DFT results

Within PBEsol on HSE06 geometries, scandium at a substitutional site ($\mathrm{Sc_{Si}}$) in c-silicon (spin-1/2 center with charge 0, near-Cs symmetry) (remark: sensitive to the k-mesh) is found to have a total spin population on the Sc atoms of 0.14 electrons and a total spin population on the Si atoms of 0.86 electrons.